{"compound": "Nb3ZrN4", "space_group": "P-6m2", "method": "r²SCAN", "average volume per atom [Å³/atom]": 11.0}
{"compound": "wurtzite magnesium telluride", "method": "PBE+D3(BJ)", "directional harmonic mean hole mass ⟨1/m_h*⟩⁻¹ [m0]": 0.468}